1. low-density a-InGaZnO4 (ρ = 5.53 g/cm³), O atom (bonded to 2 In and 2 Zn; 3.66 Å from the defect) at interstitial H (charge -1; as a hydroxyl; nearest metals In at 2.6 Å, In at 2.7 Å, In at 2.9 Å, Ga at 3.1 Å and In at 3.3 Å): r2SCAN (remark: not checked against measurements; a learned potential made the glass; metals trap two of the electrons, and in HSE06 such forms are almost never as stable as charge +1; without the cell's charged background, about 0.2 eV higher per unit of positive charge; with the core hole its sign may differ) initial-state O 1s binding-energy shift (relative to its element's mean in the defect-free film) -0.28 eV, initial-state O 1s binding-energy shift (relative to the same atom without the defect) -0.20 eV